First-principles data

[HISS] an As dangling bond (backed by three Ga) with added F near the interface of HfO2 on GaAs(110), 0.9 Å into the GaAs from interface 1, the upper (110) face of GaAs against HfO2 (remark: one site in one model; shallow levels aren't counted; a lower structure may be missing; the passivant doesn't stay bonded at the defect; the defect moves or rebonds away from this site): charge state with the lowest formation energy at every Fermi level in the GaAs gap = -2 e